Simulation summary

At the GGA-PBEsol level, SrMnP (space group P4/nmm) (at 3 GPa) shows a density of states within about 0.2 eV of the Fermi level of 0.610 states/eV per atom, a spin polarisation near the Fermi level of -33.88 %, a largest spin moment on one atom of 1.548 μB, a magnetocrystalline anisotropy (positive for an easy axis) of 0.102 meV/atom, a magnetocrystalline anisotropy per volume (positive for an easy axis) of 0.809 MJ/m³ and an orbital moment of the most magnetic element of 0.022 μB.
At the SCAN+rVV10 level, C5N4 (space group R3c) (shear strain of +6.75% between the [1-100] and [11-20] directions) (remark: doubtful: the result may owe much to the strain of another method's geometry) shows an electron effective mass of 2.40 m_e.
At the PBEsol+U level, a sheet of CeNI shows an ionization potential of 6.0 eV.
According to PBEsol+D3(BJ), Li2O (space group Pnma) (+1.5% [001] uniaxial strain, lateral dimensions fixed) (remark: doubtful) has a hole mass (harmonic mean over directions) of 1.504 m_e.